Calculated properties

## Ba6Bi2SbBr3 [C2/m]
HSE06 hybrid DFT results
remark: doubtful: it includes the strain energy of another functional's geometry
energy of mixing ΔE_mix (reference states: Ba2SbBr and Ba2BiBr, both in space group R-3m): 0.210 meV per atom